DFT results

DFT-PBEsol gives Sr2Zn2O2SeTe (space group P3m1, No. 156) an elastic constant C13 of 32.58 GPa, an elastic constant C33 of 76.77 GPa, an elastic constant C44 of 25.82 GPa, a Poisson's ratio (Hill average) of 0.289, a longitudinal speed of sound in a polycrystal of 4.201 km/s and a transverse speed of sound in a polycrystal of 2.287 km/s.